First-principles data

crystal & space group & system & theory & total magnetic moment per atom [Bohr magnetons per atom] \\
\hline
manganese silicon nitride (MnSiN₂) & P6₃/mmc, #194 & fixed MnCN₂ cell & LDA & 0.76 \\